DFT results

HAsOBr2 (#2) by r2SCAN+D4 => cell volume per atom 24 A^3/atom